Simulation summary

We ran LDA on AlF6Mo (space group Fm-3m, #225) and found that its net spin moment is 0.4 μ_B/atom.
When As2IrMnSr (space group F222, #22) (-1.6% uniaxial strain along [001]) is calculated with optPBE-vdW, the net spin moment is 0.0 μ_B/atom.